{"formula": "diamond cubic elemental silicon", "case": "As at an interstitial site, most stable geometry for each charge state", "xc": "HSE06 hybrid DFT", "lowest principal value of the force dipole tensor at defect charge q = 0 (positive when it dilates the crystal) [eV]": 3.7, "second-largest principal component of the elastic dipole tensor for charge state 0 (positive if the defect expands the lattice) [eV]": 7.6, "largest principal value of the elastic dipole tensor in charge state 0 (positive for lattice expansion) [eV]": 24.1}
{"formula": "4H-carborundum", "case": "complex of P incorporated on the Si sublattice and F incorporated on the C sublattice, most stable geometry for each charge state", "xc": "HSE06 hybrid DFT", "remark": "not checked against measurements", "lowest principal value of the force dipole tensor at defect charge q = 0 (positive when it dilates the crystal) [eV]": -12.9, "second-largest principal component of the elastic dipole tensor for charge state 0 (positive if the defect expands the lattice) [eV]": 10.9, "largest principal value of the elastic dipole tensor in charge state 0 (positive for lattice expansion) [eV]": 25.7}
{"formula": "α-aluminum(III) oxide", "case": "complex of an O vacancy and C incorporated on the O sublattice, most stable geometry for each charge state", "xc": "DD-r2SCAN", "remark": "the supercell may bias an open shell's anisotropy; not checked against measurements", "lowest principal elastic dipole moment at charge +1 and E_F = E_v (positive sign: defect expands the lattice) [eV]": 8.2, "middle principal elastic dipole moment at charge +1, Fermi level at VBM (sign convention: positive expands the crystal) [eV]": 13.9, "maximum eigenvalue of the elastic dipole tensor P_ij for q = +1 and E_F = E_VBM (positive = expansive) [eV]": 17.5}
{"formula": "2H-aluminium nitride", "case": "complex of Li incorporated on the Al sublattice and C incorporated on the N sublattice, most stable geometry for each charge state", "xc": "DD-r2SCAN", "remark": "not checked against measurements", "lowest principal elastic dipole moment at charge -2 and E_F = E_v (positive sign: defect expands the lattice) [eV]": -6.2, "middle principal elastic dipole moment at charge -2, Fermi level at VBM (sign convention: positive expands the crystal) [eV]": 20.9, "maximum eigenvalue of the elastic dipole tensor P_ij for q = -2 and E_F = E_VBM (positive = expansive) [eV]": 20.9}
{"formula": "diamond (carbon)", "case": "complex of substitutional B and substitutional B, most stable geometry for each charge state", "xc": "r2SCAN meta-GGA", "remark": "the pair may not be bound", "lowest principal elastic dipole moment at charge -2 and E_F = E_v (positive sign: defect expands the lattice) [eV]": 10.6, "middle principal elastic dipole moment at charge -2, Fermi level at VBM (sign convention: positive expands the crystal) [eV]": 10.6, "maximum eigenvalue of the elastic dipole tensor P_ij for q = -2 and E_F = E_VBM (positive = expansive) [eV]": 10.9}
{"formula": "monoclinic hafnium(IV) oxide", "sg": "P2_1/c", "case": "Zr at an interstitial site, ground-state configuration along the migration path", "xc": "HSE06 hybrid DFT", "remark": "a rival form or path lies close; not checked against measurements", "lowest principal elastic dipole moment at charge +4 and E_F = E_v (positive sign: defect expands the lattice) [eV]": 17.4, "middle principal elastic dipole moment at charge +4, Fermi level at VBM (sign convention: positive expands the crystal) [eV]": 33.7, "maximum eigenvalue of the elastic dipole tensor P_ij for q = +4 and E_F = E_VBM (positive = expansive) [eV]": 34.7}
{"formula": "hafnium zirconate", "sg": "Pc", "case": "Sb incorporated on the Hf sublattice, ordered phase of the alloy, minimum-energy defect configuration at each q", "xc": "HSE06 hybrid DFT", "remark": "not checked against measurements", "lowest principal elastic dipole moment at charge +1 and E_F = E_v (positive sign: defect expands the lattice) [eV]": -4.4, "middle principal elastic dipole moment at charge +1, Fermi level at VBM (sign convention: positive expands the crystal) [eV]": 1.1, "maximum eigenvalue of the elastic dipole tensor P_ij for q = +1 and E_F = E_VBM (positive = expansive) [eV]": 8.8}
{"formula": "hexagonal gallium mononitride", "case": "H at an interstitial site, most stable geometry for each charge state", "xc": "DD-r2SCAN", "remark": "not checked against measurements", "lowest principal elastic dipole moment at charge -1 and E_F = E_v (positive sign: defect expands the lattice) [eV]": 2.9, "middle principal elastic dipole moment at charge -1, Fermi level at VBM (sign convention: positive expands the crystal) [eV]": 2.9, "maximum eigenvalue of the elastic dipole tensor P_ij for q = -1 and E_F = E_VBM (positive = expansive) [eV]": 9.5}
{"formula": "bixbyite diindium trioxide", "case": "complex of H at an interstitial site and C incorporated on the O sublattice, most stable geometry for each charge state", "xc": "DD-r2SCAN", "remark": "not checked against measurements", "lowest principal elastic dipole moment at charge +1 and E_F = E_v (positive sign: defect expands the lattice) [eV]": 2.8, "middle principal elastic dipole moment at charge +1, Fermi level at VBM (sign convention: positive expands the crystal) [eV]": 5.4, "maximum eigenvalue of the elastic dipole tensor P_ij for q = +1 and E_F = E_VBM (positive = expansive) [eV]": 20.4}
{"formula": "beta-gallium sesquioxide", "sg": "C2/m", "case": "C incorporated on the O sublattice, most stable geometry for each charge state", "xc": "r2SCAN meta-GGA", "remark": "the supercell may bias an open shell's anisotropy; not checked against measurements", "lowest principal elastic dipole moment at charge -1 and E_F = E_v (positive sign: defect expands the lattice) [eV]": 3.1, "middle principal elastic dipole moment at charge -1, Fermi level at VBM (sign convention: positive expands the crystal) [eV]": 6.9, "maximum eigenvalue of the elastic dipole tensor P_ij for q = -1 and E_F = E_VBM (positive = expansive) [eV]": 10.4}
{"formula": "m-zirconium(IV) oxide", "case": "La at an interstitial site, ground-state configuration along the migration path", "xc": "DFT (PBEsol)", "remark": "a rival form or path lies close; not checked against measurements", "lowest principal elastic dipole moment at charge +3 and E_F = E_v (positive sign: defect expands the lattice) [eV]": 26.6, "middle principal elastic dipole moment at charge +3, Fermi level at VBM (sign convention: positive expands the crystal) [eV]": 30.9, "maximum eigenvalue of the elastic dipole tensor P_ij for q = +3 and E_F = E_VBM (positive = expansive) [eV]": 45.9}
{"formula": "beta-trisilicon tetranitride", "case": "Sc incorporated on the Si sublattice, most stable geometry for each charge state", "xc": "HSE06 hybrid DFT", "remark": "the supercell may bias an open shell's anisotropy; not checked against measurements", "lowest principal value of the force dipole tensor at defect charge q = 0 (positive when it dilates the crystal) [eV]": 15.3, "second-largest principal component of the elastic dipole tensor for charge state 0 (positive if the defect expands the lattice) [eV]": 19.0, "largest principal value of the elastic dipole tensor in charge state 0 (positive for lattice expansion) [eV]": 24.2}